Computed values

According to r²SCAN, Zn3IrSc4 [No. 123] has a lattice parameter a of 4.648 Å and a unit cell dimension c of 6.617 Å.